[r2SCAN+rVV10] TlBaF5 (Pbcm): density = 6.61 g/cm^3, energy above the convex hull of competing phases = 75 meV per atom, cohesive energy (E_coh) = 4.27 eV per atom
[DFT (r2SCAN)] Sn₂Ca₆O₇F₂ (#147): density = 3.34 g/cm^3, cohesive energy (E_coh) = 5.21 eV per atom